Calculated properties

Compound  Symmetry  Case  Theory  Remark  Result
alpha-quartz SiO2  P3221  vacancy of Si, charge -1, spin 1/2, about C1 symmetry  DD-PBE0 on HSE06 geometries  this charge is never the stable one  net unpaired spin on all oxygen atoms combined 1.00 electrons; net unpaired spin on all silicon atoms combined 0.00 electrons
monoclinic zirconium dioxide  P21/c  Sn_Zr, spin-1/2 center with charge +1 and roughly C1 symmetry  DFT-HSE06  -  net unpaired spin on all oxygen atoms combined 1.04 electrons; net unpaired spin on all tin atoms combined -0.01 electrons; net unpaired spin on all zirconium atoms combined -0.03 electrons
anatase titania  -  Y_Ti, spin-1 defect with charge +1, near-D2d geometry  DFT-HSE06  a lower, rearranged state exists  net unpaired spin on all oxygen atoms combined 2.10 electrons; net unpaired spin on all titanium atoms combined -0.09 electrons; net unpaired spin on all yttrium atoms combined 0.00 electrons
wurtzite zinc(II) oxide  P63mc  Si_Zn-V_Zn pair, spin-1/2 center with charge +1 and roughly C1 symmetry  DD-PBE0 on HSE06 geometries  -  net unpaired spin on all oxygen atoms combined 0.98 electrons; net unpaired spin on all silicon atoms combined 0.00 electrons; net unpaired spin on all zinc atoms combined 0.02 electrons